ordered Hf0.5Zr0.5Ru in Fm-3m, no. 225 by PET-OMat-S (machine-learned potential) → energy of mixing ΔE_mix (reference states: ZrRu and HfRu, both in space group Pm-3m) 1.058 meV per atom